Calculated properties

We ran GGA-PBEsol on beta-lutetium pyrosilicate and found that its total magnetic moment per atom is 0.00 μB/atom.